DFT results

Compound, System, Functional, Remark, Relative energy of the upright or heaped isomer with respect to the flat-lying isomer [eV]
a 5-atom Pd cluster on monolayer 1T-PtSe2, unreacted with the surface, rev-vdW-DF2, the same calculation in r2SCAN+rVV10 missed its lab check; rests on an intact structure that is metastable against reacting with the surface, 0.07